rocksalt cadmium monoxide was studied in PBE+D3(BJ), where its ρ equals 8.095 g/cm³, its nearest-neighbor distance averaged over all atoms equals 2.362 Å, its lattice parameter a equals 4.723 Å and its mean bond length between the Cd site and its 3 nearest neighbours equals 2.362 Å. In experiments on it, the density is 8.27 g/cm³ (halite, calculated from molar volume) and a = 4.694 Å (298 K).
Ta<sub>2</sub>YLaO<sub>8</sub> (space group No. 5) was studied in DFT (PBE) (remark: doubtful), where its conduction-band effective mass equals 1.35 m0.
Tl<sub>4</sub>EuTe<sub>3</sub> (space group No. 140) was studied in PBE+U, where its average volume per atom equals 34.5 Å³ per atom.
MoTiN<sub>2</sub> (space group No. 164) was studied in MACE-MPA-0 (machine-learned potential), where its C<sub>44</sub> equals 128.0 GPa.
FeCo (space group No. 65) (uniaxially strained by +1.5% along [100]) was studied in MEAM (force field), where its strain energy per atom equals 0.761 meV per atom and its longitudinal stress in uniaxial tension (+) or compression (−) equals 1.405 GPa.
Within SCAN, PtVTe<sub>4</sub> (space group No. 164) is found to have a net magnetization of 0.29 μB per atom.
CuMn2BiSe4 (space group Cm) was studied in DFT (PBEsol), where its lattice parameter a equals 13.99 Å, its unit-cell edge length b equals 4.119 Å, its c-axis length equals 6.655 Å, its ρ equals 6.061 g/cm³, its nearest-neighbor distance averaged over all atoms equals 2.457 Å and its lattice angle β of the conventional cell equals 93.77 °.
In2NAs (space group P3m1) was studied in DFT (PBEsol), where its average DOS within approximately ±0.4 eV of the Fermi level equals 0.158 states/eV per atom.